{"formula": "Co9Ga8Sn2", "sg": "P4/mmm", "xc": "r²SCAN", "remark": "the magnetic order is undecided", "min(E_non-FM) − EFM [meV per magnetic atom]": -37}
{"formula": "Ti9C6Sb2", "sg": "#12", "xc": "r²SCAN", "remark": "the magnetic order is undecided", "min(E_non-FM) − EFM [meV per magnetic atom]": 1}
{"formula": "manganous oxide", "sg": "#194", "xc": "r2SCAN+U", "min(E_non-FM) − EFM [meV per magnetic atom]": -90}
{"formula": "titanium(II) oxide", "sg": "#148", "xc": "r²SCAN", "min(E_non-FM) − EFM [meV per magnetic atom]": 6}
{"formula": "Mo7Si15BAsO48", "sg": "P1", "xc": "r2SCAN+U", "remark": "the magnetic order is undecided", "min(E_non-FM) − EFM [meV per magnetic atom]": -2}
{"formula": "MgMn2Rh4Hg2H", "sg": "#139", "xc": "r²SCAN", "remark": "the magnetic order is undecided", "min(E_non-FM) − EFM [meV per magnetic atom]": -4}